Calculated properties

ordered Sn0.5Ge0.5SSe (Pm)
functional: r²SCAN+D3(BJ)
lowest ω_opt(Γ) (< 0 if imaginary): 81.12 cm⁻¹

anatase O2Ti, +2.4% strain along the [001] axis, no transverse cell relaxation
functional: PBEsol
lowest ω_opt(Γ) (< 0 if imaginary): 126.4 cm⁻¹

wurtzite SZn, (0001) plane strained biaxially by +2%, remaining dimensions unchanged
functional: Stillinger-Weber (force field)
lowest ω_opt(Γ) (< 0 if imaginary): 78.62 cm⁻¹

ordered W0.8Mo0.2 (R-3m), (0001) plane strained biaxially by +2%, remaining dimensions unchanged
functional: PET-OMAD-S (machine-learned potential)
lowest ω_opt(Γ) (< 0 if imaginary): 146.4 cm⁻¹

high quartz (O2Si)
functional: PBE+D3(BJ)
lowest ω_opt(Γ) (< 0 if imaginary): -81.07 cm⁻¹

Al2InSb4Sc (Pmm2)
functional: PET-OMAD-S (machine-learned potential)
lowest ω_opt(Γ) (< 0 if imaginary): 36.03 cm⁻¹

CNNbW (Pmm2), (010) plane strained biaxially by -4.5%, remaining dimensions unchanged
functional: PET-OMat-S (machine-learned potential)
lowest ω_opt(Γ) (< 0 if imaginary): 214.3 cm⁻¹

CuS6Sr2W (Fm-3m)
functional: PET-OMAD-S (machine-learned potential)
lowest ω_opt(Γ) (< 0 if imaginary): -124.3 cm⁻¹

PbPt3S4 (Pmmm)
functional: PET-OMAD-S (machine-learned potential)
lowest ω_opt(Γ) (< 0 if imaginary): -45.61 cm⁻¹

AlB2N3 (P63/mmc)
functional: SevenNet-l3i5+D3(BJ) (machine-learned potential)
lowest ω_opt(Γ) (< 0 if imaginary): -437.0 cm⁻¹

N2NbZr (P-6m2)
functional: SevenNet-l3i5 (machine-learned potential)
lowest ω_opt(Γ) (< 0 if imaginary): 152.3 cm⁻¹

InN2Y (P3m1)
functional: PBEsol
lowest ω_opt(Γ) (< 0 if imaginary): 102.4 cm⁻¹